Relaxed structures from a DFT study of Sb on Si's site near the interface of Si4O5N2 on Si(001)

They can include metastable forms and reference structures, such as a clean host or a free molecule. Learned potentials proposed many of the starting structures, and made any amorphous part.

A periodic cell (H12N44O108SbSi307, charge +1), relaxed in HSE06:
472
Lattice="11.5491 11.5491 0 -11.5491 11.5491 0 -0.5436 -0.5228 28.8671" pbc="T T T"
O -0.659 7.401 0.14
O -0.65 18.792 0.167
Si -2.175 4.116 0.29
O 0.396 11.358 0.318
O -11.141 11.173 0.354
O -8.28 11.257 0.395
O 3.311 11.304 0.351
Si 2.094 3.891 0.495
Si -1.246 11.439 0.493
Si -2.27 15.345 0.543
O 5.105 6.053 0.578
Si 4.574 7.578 0.647
Si -6.631 11.239 0.646
Si 10.321 11.205 0.597
Si 4.955 11.263 0.633
O 5.195 17.582 0.6
Si -6.966 7.528 0.663
Si 2.258 15.091 0.655
Si -6.505 14.867 0.757
Si 5.286 14.871 0.796
O -1.902 2.647 0.863
Si -2.101 7.554 0.986
Si 2.284 7.67 1.04
Si -2.095 18.906 1.002
Si 2.287 19.039 1.033
Si 1.849 11.362 1.133
O 1.519 2.571 1.197
Si -9.718 11.129 1.212
O 5.586 8.084 1.813
Si -2 13.325 1.808
O -5.996 8.07 1.853
Si -2.002 9.636 1.986
Si 9.621 13.011 2.023
Si -6.117 16.787 2.003
Si 5.489 16.794 2.048
Si -1.997 20.98 2.027
Si 1.808 5.644 2.084
Si -6.133 13.044 2.09
Si 5.511 13.028 2.113
Si 1.821 17.006 2.05
Si -2.148 5.596 2.155
Si 1.857 13.377 2.233
Si -2.167 16.988 2.223
Si -6.016 9.655 2.31
Si 5.551 9.664 2.295
Si 1.813 9.463 2.419
Si -9.838 13.056 2.457
Si 1.829 20.793 2.459
Si -4.008 13.267 3.234
Si 7.576 13.191 3.316
Si -0.157 5.524 3.417
Si -4.13 5.566 3.397
Si -3.938 9.645 3.407
Si 7.613 9.604 3.429
Si -0.193 13.389 3.401
Si -4.172 17.109 3.394
Si -0.142 17.052 3.432
Si 3.672 5.567 3.531
Si -0.22 9.442 3.532
Si 3.669 17.091 3.525
Si 3.721 13.271 3.621
Si -0.208 20.907 3.574
Si -0.242 1.685 3.656
Si 3.705 9.559 3.748
Si -7.866 13.258 3.655
Si -7.843 9.527 3.778
Si -4.027 7.581 4.699
Si 7.489 7.556 4.712
Si -4.068 15.173 4.732
Si 7.519 15.161 4.736
Si -0.203 7.47 4.815
Si -0.189 11.438 4.788
Si -3.99 11.486 4.814
Si -0.18 3.674 4.889
Si 3.701 7.514 4.894
Si 7.573 11.421 4.874
Si -7.864 15.227 4.926
Si -0.172 15.212 4.871
Si 3.713 15.216 4.927
Si -0.193 18.965 4.854
Si 3.717 19.029 4.907
Si -0.206 22.837 4.939
Si -7.912 11.42 5.072
Si 3.657 11.445 5.051
Si -2.14 7.509 6.148
Si -2.137 3.681 6.189
Si -5.884 7.516 6.194
Si 1.73 7.512 6.189
Si 5.642 7.527 6.202
Si -5.896 11.402 6.236
Si -2.085 11.438 6.183
Si 1.674 11.424 6.245
Si -5.914 15.2 6.22
Si -2.145 15.221 6.162
Si 1.753 15.207 6.241
Si 5.66 15.201 6.219
Si -2.154 19.029 6.155
Si 1.747 19.04 6.21
Si 1.741 3.674 6.255
Si -9.861 11.379 6.316
Si 5.648 11.394 6.254
Si 9.441 11.37 6.277
Si -2.107 9.47 7.502
Si 1.708 9.462 7.527
Si 1.721 1.76 7.625
Si -2.133 5.612 7.559
Si 1.745 5.616 7.593
Si 5.613 9.45 7.574
Si -5.92 9.452 7.555
Si -5.931 13.297 7.6
Si -2.101 13.323 7.575
Si 1.729 13.309 7.616
Si 5.634 13.298 7.603
Si 9.454 13.314 7.592
Si -5.906 17.149 7.565
Si -2.137 17.138 7.556
Si 1.752 17.141 7.596
Si 5.66 17.146 7.567
Si -2.127 20.958 7.56
Si 1.727 20.97 7.575
Si -0.195 5.619 8.935
Si 3.697 5.616 8.927
Si -7.881 9.46 8.889
Si -4.004 9.473 8.912
Si -0.192 9.477 8.894
Si 3.64 9.473 8.875
Si 7.522 9.451 8.945
Si -7.872 13.285 8.929
Si -4.017 13.29 8.945
Si 3.684 13.285 8.923
Si -0.195 17.157 8.932
Si 3.707 17.157 8.927
Si -0.191 21.003 8.92
Si -0.185 1.761 8.973
Si -4.012 5.612 8.967
Si -0.185 13.313 8.955
Si 7.537 13.29 8.959
Si -4.021 17.154 8.961
Si -4.022 3.664 10.287
Si -0.172 3.683 10.3
Si 7.522 7.55 10.304
Si -7.88 7.569 10.27
Si -4.015 7.57 10.286
Si -0.174 7.581 10.269
Si 3.656 7.581 10.261
Si -11.723 11.366 10.318
Si -7.886 11.36 10.286
Si -4.024 11.373 10.321
Si -0.174 11.375 10.308
Si 3.662 11.364 10.283
Si 7.525 11.369 10.331
Si -7.866 15.209 10.267
Si -4.03 15.209 10.281
Si -0.172 15.226 10.296
Si 3.691 15.205 10.267
Si -0.173 19.11 10.284
Si -2.107 3.633 11.621
Si 1.772 3.648 11.638
Si -5.96 7.647 11.617
Si -2.083 7.601 11.627
Si 5.574 7.646 11.62
Si -5.952 15.218 11.629
Si -2.11 15.18 11.613
Si 1.775 15.195 11.634
Si 5.603 15.218 11.632
Si -2.086 19.143 11.636
Si 1.743 7.551 11.654
Si -9.783 11.363 11.687
Si -5.981 11.377 11.663
Si -2.091 11.384 11.679
Si 1.764 11.369 11.682
Si 5.565 11.375 11.665
Si 9.458 11.381 11.688
Si 1.749 19.094 11.661
Si -2.062 5.608 12.835
Si -6.004 5.681 12.844
Si 5.533 5.678 12.843
Si -2.064 17.149 12.837
Si 1.756 5.58 12.959
Si -5.984 13.297 13.016
Si 5.568 13.296 13.018
Si 1.761 17.123 12.961
Si -2.101 1.752 13.056
Si -9.748 9.452 13.083
Si -5.931 9.515 13.112
Si -2.099 9.488 13.073
Si 1.804 9.455 13.076
Si 5.617 9.515 13.116
Si 9.45 9.485 13.08
Si -9.801 13.293 13.056
Si -2.102 13.301 13.05
Si 1.751 13.295 13.055
Si -4.027 5.769 14.03
Si -4.034 17.317 14.023
Si -0.21 5.437 14.243
Si -0.209 16.981 14.241
Si 3.694 5.664 14.302
Si 3.702 17.212 14.299
Si -0.181 1.707 14.437
Si -0.15 9.416 14.394
Si -4.065 13.271 14.373
Si -0.18 13.255 14.431
Si 7.485 13.268 14.379
Si -7.875 13.356 14.43
Si 3.677 13.356 14.43
Si -0.153 20.97 14.406
Si -7.836 9.452 14.523
Si 3.713 9.455 14.524
Si -3.991 9.622 14.511
Si 7.558 9.623 14.517
Si -4.217 3.857 15.274
Si -4.22 15.409 15.272
Si -0.12 7.36 15.524
Si -0.121 18.906 15.52
Si -4.015 7.539 15.575
Si -4.017 19.085 15.57
Si 3.605 3.804 15.738
Si 3.611 15.352 15.737
Si -0.265 3.616 15.824
Si -11.737 11.323 15.814
Si -0.18 11.314 15.799
Si -7.816 11.445 15.808
Si 3.738 11.448 15.811
Si -0.265 15.161 15.823
Si -7.806 7.461 15.857
Si 3.743 7.464 15.858
Si -3.927 11.537 16.048
Si 7.625 11.538 16.061
Si -2.482 3.861 16.739
Si -2.482 15.41 16.735
Si -2.062 7.075 16.765
Si -5.93 15.995 16.778
Si 5.624 15.991 16.784
Si -2.064 18.621 16.757
Si -5.763 6.792 16.934
Si 5.787 6.795 16.935
Si 1.698 6.873 16.912
Si 1.696 18.418 16.908
Si -9.8 11.749 17.012
Si 1.75 11.749 17.006
H -9.815 13.249 16.997
H 1.729 13.248 16.987
Si 1.702 15.92 17.047
Si 1.698 4.371 17.052
Si -5.972 11.515 17.3
Si 5.579 11.517 17.311
N -2.263 5.426 17.411
N -2.258 16.973 17.409
Si -1.866 11.517 17.461
Si 9.681 11.531 17.491
O -3.256 14.303 17.748
O -3.249 2.755 17.758
O 1.403 7.837 18.215
O -6.189 10.124 18.201
O 5.357 10.126 18.21
O 1.398 19.377 18.214
O -5.512 15.504 18.322
O 6.045 15.502 18.328
N -1.792 7.635 18.401
O -2.073 10.236 18.435
O 9.48 10.239 18.447
N -5.905 12.903 18.409
N 5.652 12.903 18.423
N -1.795 19.188 18.388
O 1.964 3.715 18.541
O -5.26 6.981 18.49
O 6.294 6.985 18.489
O -1.305 12.673 18.516
O 1.977 15.272 18.537
O -1.324 1.123 18.575
Si -4.653 14.153 18.582
Si 6.905 14.152 18.596
Si -1.863 6.014 18.945
Si -1.855 17.569 18.94
Si -9.707 11.509 19.346
Si 1.848 11.516 19.34
Si -2.162 8.946 19.402
Si -2.163 20.49 19.401
O -0.435 5.453 19.463
Si -7.122 9.955 19.542
O -0.427 17.015 19.464
O -8.124 8.677 19.556
O 3.422 8.684 19.574
Si 4.429 9.96 19.556
N -7.992 11.458 19.598
N 3.56 11.464 19.609
Si 1.816 8.384 19.67
Si 1.82 19.924 19.666
Si -7.013 12.882 19.77
Si 4.541 12.887 19.782
Si -4.416 7.081 19.871
N 1.045 13.052 19.934
Si -4.412 18.636 19.872
N 1.04 1.494 19.954
Si 1.911 3.05 20.02
N -3.749 8.682 20
N 7.799 8.69 20.003
N -10.356 9.991 20.019
N 1.188 10.003 20.015
Si -0.68 12.883 20.019
Si 1.921 14.605 20.016
Si -0.682 1.314 20.075
N -3.077 5.939 20.125
O -4.146 13.877 20.083
O 7.417 13.88 20.098
N -3.065 17.506 20.122
N -8.074 14.081 20.552
N 3.484 14.093 20.556
O 1.351 7.118 20.664
O -1.169 9.041 20.734
O 1.361 18.664 20.668
O -1.163 20.56 20.729
Si 0.437 5.723 20.807
O -6.135 9.726 20.8
O 5.419 9.734 20.811
O -3.991 11.266 20.798
O 7.565 11.272 20.82
Si 0.444 17.271 20.812
H -5.414 6.866 20.922
H 6.139 6.865 20.922
O 10.627 11.521 20.928
O -0.941 11.551 20.882
O -1.401 14.05 20.892
O -1.378 2.465 20.992
O 1.313 4.312 20.962
Si -4.533 9.764 21.05
O 1.321 15.861 20.958
Si 7.022 9.768 21.064
Si -0.093 10.209 21.143
Si -4.504 12.753 21.213
Si 7.051 12.759 21.231
Si -0.085 21.716 21.157
N -6.183 12.726 21.316
N 5.371 12.737 21.327
Si -2.546 5.666 21.729
Si -2.535 17.225 21.725
N -0.813 5.921 22.017
Si -7.672 13.165 22.044
N -0.798 17.45 22.031
H -8.64 12.066 22.067
H 2.907 12.106 22.082
Si 3.888 13.192 22.059
O -2.898 4.175 22.241
Si -2.304 14.245 22.247
O -2.922 15.73 22.195
Si -2.301 2.681 22.331
O -3.563 13.229 22.436
O 7.972 13.231 22.473
O -3.47 6.706 22.567
O -4.23 9.294 22.583
O 7.329 9.293 22.596
O -10.974 10.303 22.642
O 0.568 10.405 22.624
O -3.455 18.263 22.563
Si 7.231 7.846 23.314
Si -4.332 7.851 23.302
O -5.921 7.482 23.36
O 5.641 7.474 23.362
O -7.598 13.598 23.614
O 3.983 13.624 23.631
O -1.407 14.049 23.567
O -1.461 2.482 23.697
H 1.241 4.813 23.707
Si -0.608 6.243 23.694
H 1.247 16.299 23.732
Si -0.598 17.729 23.722
O -0.766 7.822 24.064
Si -10.554 10.864 24.126
Si 1.017 10.954 24.105
O -0.767 19.305 24.109
H -4.453 4.438 24.328
N 0.847 5.552 24.272
O -8.337 8.119 24.339
O 3.239 8.164 24.317
O -9.071 11.509 24.348
O 2.519 11.544 24.34
H -4.482 15.966 24.316
N 0.846 17.02 24.315
O -1.916 17.098 24.447
O -0.014 0.5 24.526
O -1.901 5.613 24.462
O 0.036 12.146 24.553
Si -6.852 7.558 24.678
Si 4.709 7.57 24.676
N -3.733 7.809 24.911
Si -7.993 12.607 24.877
Si 3.607 12.622 24.894
Si -1.062 13.257 24.925
N -3.723 19.327 24.922
Si -1.035 1.641 25.008
N 0.88 9.564 25.086
N -4.452 16.543 25.143
N 0.87 21.038 25.133
N -4.431 5.014 25.156
Si -3.172 6.16 25.302
Si -0.653 8.867 25.301
Si -3.17 17.666 25.301
O -6.949 6.07 25.352
O 4.593 6.084 25.359
O -1.788 10.006 25.373
O -6.688 11.831 25.434
O 4.925 11.835 25.417
Si -0.644 20.306 25.384
Si 2.201 8.592 25.508
O 9.79 9.911 25.53
Si -9.366 8.502 25.552
O -2.338 12.535 25.619
N -6.191 8.658 25.827
N 5.38 8.662 25.825
O 9.279 12.477 25.781
Si 1.33 5.659 25.912
Si -4.513 8.892 26.022
Si 7.062 8.856 26.049
N -4.302 10.613 26.03
O -0.483 14.328 25.974
Si 1.337 17.098 25.966
O -0.318 2.656 26.052
Si -5.813 5.202 26.139
N 7.289 10.578 26.072
O 3.065 13.533 26.114
O -8.546 13.567 26.061
Si -5.821 16.745 26.135
O 1.803 7.174 26.182
Si -2.666 11.076 26.235
O 1.804 18.623 26.217
O 2.414 4.536 26.334
Si 8.919 11.006 26.36
O 2.48 16.036 26.402
O 2.964 9.455 26.627
O -0.701 8.094 26.717
O -8.613 9.371 26.674
Si -5.666 11.495 26.663
Si 5.936 11.497 26.658
N -6.477 15.275 26.748
N 5.113 15.271 26.754
O -0.646 19.454 26.753
N -2.687 6.239 26.939
Si -8.17 14.913 26.902
N -2.683 17.719 26.928
N -0.017 5.467 26.968
Si 3.427 14.863 26.997
N -0.005 16.793 27.011
Si -7.117 9.115 27.186
Si 4.445 9.15 27.166
O -5.136 12.884 27.305
O 6.489 12.889 27.282
O -5.263 6.091 27.396
Si -1.117 6.697 27.395
Si -0.391 15.15 27.352
O -5.262 17.596 27.409
Si -1.095 18.048 27.427
O -4.114 8.447 27.54
O 7.45 8.383 27.562
Sb -0.442 3.667 27.697
O -2.316 11.024 27.825
Si 6.149 14.38 27.841
Si -3.948 6.87 27.931
N -6.489 10.558 27.896
N 5.098 10.574 27.889
Si -5.544 14.339 27.914
Si -3.923 18.346 27.936
O 9.206 10.944 27.961
O -3.966 3.578 28.132
O -7.183 7.913 28.25
O 4.336 7.936 28.212
O 0.734 14.412 28.236
O -1.709 15.068 28.257
O -4.196 14.976 28.54
N 3.052 3.099 28.599
H 1.201 7.322 28.55
H 1.196 18.806 28.567
N 3.256 14.54 28.715

A periodic cell (H12N44O108SbSi307, net moment 1 μB), relaxed in HSE06:
472
Lattice="11.5491 11.5491 0 -11.5491 11.5491 0 -0.5436 -0.5228 28.8671" pbc="T T T"
O -0.653 7.392 0.15
O -0.64 18.802 0.171
Si -2.108 4.184 0.298
O 0.4 11.371 0.331
O -11.131 11.184 0.359
O -8.274 11.263 0.401
O 3.317 11.322 0.356
Si 2.028 3.921 0.457
Si -1.243 11.439 0.512
Si -2.273 15.351 0.547
O 5.122 6.068 0.586
Si 10.332 11.248 0.594
Si 4.962 11.278 0.635
O 5.203 17.59 0.617
Si -6.959 7.535 0.677
Si 4.582 7.59 0.654
Si -6.626 11.249 0.65
Si 2.262 15.1 0.665
Si -6.54 14.883 0.751
Si 5.293 14.885 0.81
O -1.883 2.693 0.885
Si -2.089 7.535 0.996
Si 2.287 7.669 1.037
Si -2.086 18.929 1.004
Si 2.293 19.049 1.044
Si 1.855 11.371 1.141
O 1.536 2.59 1.22
Si -9.712 11.149 1.219
O 5.576 8.095 1.838
Si -1.998 13.334 1.818
O -5.996 8.081 1.868
Si -1.996 9.627 1.987
Si 9.635 13.057 2.017
Si -6.128 16.793 2.01
Si -1.991 21.01 2.022
Si 1.808 5.642 2.079
Si 5.517 13.039 2.123
Si -6.138 13.063 2.088
Si 5.496 16.805 2.069
Si 1.823 17.017 2.06
Si -2.18 5.591 2.191
Si 1.861 13.385 2.243
Si -2.17 17.005 2.22
Si -6.011 9.668 2.319
Si 5.552 9.679 2.301
Si 1.82 9.465 2.416
Si -9.831 13.078 2.463
Si 1.832 20.808 2.464
Si -4.012 13.28 3.235
Si 7.586 13.216 3.318
Si -0.165 5.547 3.414
Si -4.139 5.601 3.436
Si 7.619 9.62 3.428
Si -3.932 9.653 3.414
Si -0.19 13.399 3.408
Si -4.176 17.119 3.393
Si -0.145 17.064 3.434
Si 3.659 5.589 3.535
Si -0.213 9.448 3.534
Si 3.67 17.104 3.534
Si 3.726 13.282 3.629
Si -0.207 20.924 3.576
Si -0.236 1.701 3.664
Si -7.862 13.269 3.664
Si -7.84 9.54 3.784
Si 3.706 9.572 3.755
Si -4.041 7.603 4.727
Si 7.489 7.569 4.71
Si -4.068 15.185 4.733
Si 7.516 15.18 4.747
Si -0.2 7.477 4.82
Si -0.187 11.444 4.79
Si -3.991 11.498 4.814
Si -0.177 3.696 4.888
Si 3.686 3.695 4.925
Si 3.706 7.526 4.902
Si 7.577 11.44 4.871
Si -0.172 15.223 4.874
Si 3.715 15.227 4.933
Si -0.194 18.979 4.854
Si 3.716 19.043 4.915
Si -0.203 22.852 4.942
Si -7.91 11.432 5.08
Si 3.657 11.457 5.058
Si -2.134 3.693 6.19
Si -5.893 7.538 6.215
Si -2.139 7.523 6.153
Si 1.732 7.525 6.193
Si 5.645 7.542 6.207
Si -5.894 11.412 6.241
Si -2.085 11.447 6.183
Si -5.915 15.213 6.221
Si -2.145 15.23 6.163
Si 1.753 15.216 6.244
Si 5.66 15.211 6.228
Si -2.155 19.04 6.154
Si 1.744 19.052 6.213
Si 1.742 3.685 6.255
Si -9.86 11.389 6.321
Si 1.674 11.433 6.25
Si 5.653 11.405 6.255
Si 9.442 11.381 6.279
Si -2.107 9.48 7.506
Si 1.708 9.471 7.532
Si 1.721 1.772 7.627
Si -5.891 5.609 7.573
Si -2.131 5.622 7.561
Si 1.747 5.626 7.594
Si -5.927 9.468 7.571
Si 5.616 9.462 7.577
Si -5.93 13.308 7.6
Si -2.101 13.331 7.575
Si 1.728 13.318 7.619
Si 5.634 13.306 7.607
Si 9.455 13.325 7.593
Si -2.137 17.148 7.556
Si -5.905 17.161 7.566
Si 1.752 17.152 7.598
Si -2.127 20.969 7.561
Si 1.725 20.981 7.579
Si -0.194 5.627 8.936
Si 3.698 5.625 8.928
Si -7.887 9.472 8.898
Si -4.004 9.482 8.917
Si -0.193 9.487 8.898
Si 3.642 9.482 8.877
Si 7.524 9.46 8.948
Si -7.872 13.293 8.93
Si -4.018 13.298 8.946
Si 3.683 13.291 8.926
Si -0.196 17.165 8.932
Si 3.705 17.165 8.93
Si -0.193 21.011 8.922
Si -0.185 1.769 8.973
Si -4.011 5.62 8.968
Si -0.186 13.32 8.957
Si 7.538 13.297 8.96
Si -4.021 17.162 8.961
Si -4.022 3.671 10.287
Si -0.172 3.691 10.3
Si -7.881 7.576 10.272
Si -4.014 7.577 10.288
Si -0.175 7.588 10.27
Si 3.656 7.588 10.263
Si 7.522 7.557 10.304
Si -11.724 11.374 10.319
Si -7.89 11.371 10.291
Si -4.024 11.381 10.323
Si -0.174 11.383 10.311
Si 3.662 11.37 10.286
Si 7.526 11.376 10.333
Si -7.866 15.217 10.267
Si -4.03 15.216 10.28
Si -0.173 15.232 10.296
Si 3.69 15.211 10.268
Si -0.174 19.117 10.284
Si -2.107 3.639 11.621
Si 1.771 3.654 11.639
Si -2.083 7.606 11.629
Si 5.574 7.65 11.621
Si -5.959 7.652 11.617
Si -5.951 15.224 11.628
Si -2.111 15.184 11.613
Si 1.773 15.198 11.633
Si 5.603 15.222 11.631
Si -2.088 19.146 11.635
Si 1.742 7.556 11.655
Si -9.787 11.37 11.69
Si -5.982 11.382 11.663
Si -2.092 11.389 11.681
Si 1.764 11.372 11.684
Si 5.565 11.379 11.666
Si 9.458 11.386 11.689
Si 1.748 19.098 11.66
Si -2.061 5.612 12.835
Si -6.003 5.684 12.841
Si 5.532 5.682 12.844
Si -2.066 17.152 12.836
Si 1.755 5.585 12.96
Si -5.983 13.302 13.014
Si 5.568 13.299 13.017
Si 1.76 17.126 12.959
Si -2.103 1.757 13.055
Si -9.749 9.455 13.08
Si -5.931 9.519 13.111
Si -2.099 9.492 13.074
Si 1.802 9.458 13.078
Si 5.616 9.517 13.116
Si 9.448 9.487 13.079
Si -9.803 13.299 13.058
Si -2.103 13.305 13.051
Si 1.749 13.297 13.055
Si -4.026 5.772 14.029
Si -4.035 17.319 14.024
Si -0.212 5.439 14.244
Si -0.211 16.979 14.237
Si 3.694 5.667 14.302
Si 3.702 17.212 14.294
Si -0.184 1.71 14.437
Si -0.152 9.418 14.396
Si -4.066 13.272 14.373
Si -0.182 13.254 14.431
Si 7.484 13.27 14.378
Si -7.874 13.36 14.427
Si 3.676 13.355 14.428
Si -0.153 20.966 14.4
Si -7.836 9.454 14.519
Si 3.711 9.454 14.524
Si -3.991 9.625 14.511
Si 7.557 9.622 14.516
Si -4.217 3.86 15.273
Si -4.222 15.409 15.271
Si -0.122 7.361 15.524
Si -0.124 18.902 15.515
Si -4.014 7.542 15.574
Si -4.017 19.084 15.572
Si 3.603 3.806 15.736
Si 3.609 15.352 15.731
Si -0.269 3.617 15.826
Si -7.804 7.461 15.849
Si -11.738 11.318 15.805
Si -0.185 11.315 15.801
Si -7.814 11.448 15.801
Si 3.732 11.446 15.809
Si -0.267 15.159 15.82
Si 3.742 7.464 15.861
Si -3.927 11.538 16.05
Si 7.62 11.536 16.057
Si -2.486 3.863 16.741
Si -2.485 15.403 16.734
Si -2.063 7.078 16.766
Si -5.931 15.994 16.778
Si 5.62 15.995 16.776
Si -2.065 18.612 16.756
Si -5.763 6.796 16.931
Si 5.787 6.793 16.937
Si 1.695 6.874 16.913
Si 1.699 18.407 16.893
Si 1.746 11.745 17.009
Si -9.8 11.758 16.995
H 1.726 13.245 16.993
H -9.819 13.257 16.972
Si 1.701 15.913 17.042
Si 1.697 4.372 17.051
Si -5.973 11.515 17.299
Si 5.572 11.513 17.308
N -2.265 5.429 17.41
N -2.26 16.965 17.41
Si -1.869 11.517 17.468
Si 9.677 11.514 17.477
O -3.259 14.296 17.746
O -3.255 2.754 17.758
O 1.398 7.839 18.215
O -6.187 10.122 18.196
O 5.352 10.121 18.207
O 1.406 19.36 18.2
O -5.512 15.502 18.321
O 6.035 15.502 18.32
N -1.791 7.638 18.401
O -2.074 10.235 18.439
O 9.468 10.222 18.43
N -5.908 12.902 18.408
N 5.639 12.901 18.415
N -1.794 19.177 18.385
O 1.97 3.712 18.536
O -5.262 6.986 18.486
O 6.294 6.975 18.491
O -1.311 12.669 18.527
O 1.974 15.267 18.534
O -1.323 1.095 18.562
Si -4.655 14.149 18.583
Si 6.893 14.151 18.588
Si -1.864 6.016 18.945
Si -1.857 17.56 18.941
Si -9.706 11.508 19.324
Si 1.841 11.509 19.344
Si -2.163 8.946 19.408
Si -2.165 20.48 19.394
O -0.436 5.454 19.459
O -8.118 8.67 19.547
Si -7.121 9.952 19.537
O -0.428 17.007 19.465
O 3.418 8.678 19.572
Si 4.424 9.953 19.553
N -7.993 11.454 19.589
N 3.553 11.456 19.604
Si 1.826 19.917 19.647
Si 1.811 8.378 19.674
Si -7.017 12.879 19.77
Si 4.531 12.88 19.778
N 1.038 1.488 19.936
Si -4.419 7.083 19.87
N 1.042 13.048 19.935
Si -4.412 18.627 19.876
Si 1.907 3.044 20.015
N -3.751 8.684 20
N 7.799 8.68 20
N -10.36 9.984 19.968
N 1.186 9.997 20.023
Si -0.683 12.877 20.03
Si 1.917 14.601 20.014
Si -0.682 1.297 20.061
N -3.082 5.942 20.119
O -4.148 13.875 20.084
O 7.391 13.879 20.091
N -3.064 17.497 20.126
N -8.079 14.076 20.551
N 3.478 14.086 20.555
O 1.348 7.111 20.664
O -1.171 9.039 20.741
O 1.363 18.662 20.655
O -1.158 20.551 20.712
Si 0.43 5.716 20.811
O -6.136 9.727 20.796
O 5.418 9.723 20.805
O -3.992 11.266 20.803
O 7.556 11.267 20.795
Si 0.445 17.271 20.811
O -1.413 2.455 20.932
H -5.422 6.867 20.915
H 6.139 6.856 20.924
O -0.936 11.546 20.897
O 10.654 11.511 20.938
O -1.402 14.044 20.902
O 1.303 4.301 20.953
O 1.322 15.86 20.956
Si -4.534 9.763 21.055
Si 7.022 9.763 21.056
Si -0.063 21.695 21.133
Si -0.091 10.202 21.16
Si 7.033 12.749 21.218
Si -4.507 12.753 21.216
N -6.186 12.723 21.314
N 5.356 12.716 21.322
Si -2.553 5.666 21.726
Si -2.53 17.225 21.732
N -0.823 5.916 22.013
Si -7.676 13.161 22.046
N -0.793 17.453 22.033
H -8.645 12.062 22.061
H 2.889 12.1 22.082
Si 3.878 13.18 22.059
O -2.919 4.169 22.206
O -2.913 15.73 22.205
Si -2.322 2.673 22.284
Si -2.304 14.241 22.26
O -3.569 13.233 22.44
O 7.95 13.226 22.453
O -3.48 6.711 22.552
O -4.234 9.293 22.587
O 7.336 9.298 22.588
O -10.893 10.212 22.59
O 0.574 10.392 22.639
O -3.452 18.269 22.561
Si -4.332 7.848 23.309
Si 7.24 7.855 23.316
O -5.921 7.48 23.365
O 5.65 7.487 23.367
O -1.458 2.459 23.611
O -7.595 13.585 23.616
O 3.977 13.614 23.628
O -1.406 14.033 23.578
Si -0.612 6.233 23.696
H 1.26 16.313 23.732
Si -0.594 17.734 23.727
H 1.079 4.669 23.785
O -0.757 7.813 24.066
Si -10.526 10.821 24.073
Si 1.025 10.934 24.128
O -0.77 19.309 24.11
O -0.047 0.423 24.349
H -4.452 4.419 24.343
N 0.84 5.532 24.256
O -8.329 8.116 24.345
O 3.251 8.169 24.333
O -9.061 11.496 24.344
H -4.475 15.973 24.333
N 0.848 17.022 24.322
O -1.922 5.606 24.438
O 2.527 11.532 24.359
O -1.914 17.103 24.447
O 0.047 12.133 24.564
Si -6.845 7.554 24.688
Si 4.726 7.587 24.689
Si -0.941 1.639 24.907
N -3.731 7.803 24.914
Si -7.984 12.592 24.882
Si 3.614 12.619 24.904
Si -1.054 13.243 24.937
N -3.709 19.344 24.921
N 0.886 9.545 25.108
N 0.885 21.027 25.12
N -4.437 5.014 25.158
N -4.444 16.556 25.155
Si -3.171 6.15 25.311
Si -0.644 8.831 25.329
Si -3.164 17.68 25.306
O -6.949 6.067 25.359
O 4.614 6.108 25.379
O -1.774 9.979 25.414
O -6.673 11.809 25.421
O 4.944 11.85 25.423
Si -0.634 20.311 25.385
Si 2.203 8.559 25.527
O 9.802 9.913 25.539
Si -9.357 8.495 25.558
O -2.326 12.516 25.628
O -0.08 2.67 25.777
N -6.185 8.654 25.836
N 5.403 8.693 25.825
O 9.393 12.504 25.77
Si 1.3 5.612 25.913
Si -4.505 8.885 26.031
Si 7.088 8.891 26.046
N -4.293 10.607 26.04
O -0.478 14.32 25.982
Si 1.345 17.094 25.974
N 7.322 10.617 26.07
O -8.507 13.543 26.08
O 3.076 13.534 26.122
Si -5.809 5.203 26.151
O 1.787 7.134 26.165
Si -5.813 16.755 26.153
O 1.82 18.616 26.227
O 2.438 4.525 26.291
Si -2.656 11.06 26.255
Si 8.962 11.051 26.35
O 2.483 16.028 26.407
O -0.686 8.027 26.722
O -8.608 9.368 26.68
O 2.967 9.415 26.653
Si -5.66 11.493 26.664
Si 5.958 11.521 26.666
N -6.473 15.286 26.757
N 5.123 15.276 26.775
O -0.623 19.456 26.752
N -2.684 6.223 26.941
Si -8.173 14.914 26.905
N -2.672 17.738 26.93
N -0.023 5.381 26.975
Si 3.441 14.863 27.008
N -0.002 16.792 27.015
Si -7.111 9.115 27.194
Si 4.465 9.159 27.173
O -5.143 12.887 27.305
O 6.505 12.911 27.299
O -5.262 6.106 27.397
Si -1.097 6.619 27.41
Si -0.392 15.15 27.359
O -5.245 17.609 27.422
Si -1.083 18.056 27.432
O -4.1 8.443 27.546
Sb -0.474 3.489 27.611
O 7.47 8.407 27.557
O -2.318 11.03 27.846
Si -3.932 6.862 27.937
N -6.485 10.56 27.9
N 5.107 10.593 27.889
Si -5.557 14.341 27.924
Si 6.179 14.404 27.872
Si -3.911 18.371 27.937
O 9.224 10.978 27.956
O -3.958 3.611 28.179
O 4.387 7.951 28.229
O -7.179 7.919 28.263
O 0.729 14.418 28.253
O -1.718 15.072 28.252
H 1.208 7.337 28.547
N 3.029 3.127 28.6
O -4.205 14.969 28.556
H 1.204 18.813 28.576
N 3.259 14.546 28.726
